Computed values

At the HSE06 level, an O vacancy with added F near the interface of SiO2 on the polar faces of 4H-SiC (0.9 Å deep in amorphous SiO2 measured from interface 1, SiO2 on the (0001) Si face of 4H-SiC) (remark: one site in one model; shallow levels aren't counted; the passivant doesn't stay bonded at the defect) shows a q(EF = E_VBM), 4H-SiC of 1 e and a stable charge q for a Fermi energy at the 4H-SiC conduction-band edge of -1 e.